* an extra Ta atom in amorphous Ru46W28N26, relaxed from the largest voids, mean over sites: r2SCAN meta-GGA (remark: a learned potential made the glass) q_Bader(Ta) at the energy minimum 1.80 e, atomic volume of Ta at its relaxed site from Bader analysis 11.9 Å^3, magnetic moment of Ta at rest 0 μB, d_min(Ta–X) at rest, X = any neighbouring atom 2.07 Å
* amorphous indium gallium oxide with an atomic In:Ga ratio of 2:1, In atom (bonded to 5 O; 2.86 Å from the defect) at an O vacancy holding two H (charge +2; as one H on metal and a hydroxyl; the missing O was bonded to 2 In and 2 Ga; nearest metals Ga at 1.9 Å, In at 2.2 Å, In at 2.3 Å, Ga at 3.3 Å and Ga at 3.5 Å): HSE06 on r2SCAN geometries (remark: such values missed their lab check, which had only other elements; a learned potential made the glass) ¹¹⁵In NMR quadrupolar coupling parameter C_Q -169 MHz
* five-coordinate site of GaF3(01-12), reaction Ga(CF3COO)3* → Ga vacancy + Ga(CF3COO)3(g) at a top Ga atom (originally bonded to 5 F), cell area 2.01 nm²: ωB97M-V//r2SCAN+rVV10 (remark: not checked against measurements; a state may be metastable) desorption energy (E_des) of the etch product 4.82 eV
* MoO2(acac)2 adsorbed on Mo(110) precovered with 9.1 O per nm², 1.75 nm² cell, acac: acetylacetonate: r2SCAN+rVV10//rev-vdW-DF2 (remark: the same calculation in rev-vdW-DF2 missed its lab check on clean surfaces) E_ads (negative if bound) -5.72 eV